DFT results

Fr2Te3 [Cmc21] / PBEsol (remark: without LO-TO splitting) / maximum zone-center phonon frequency (no LO-TO splitting) 151 cm-1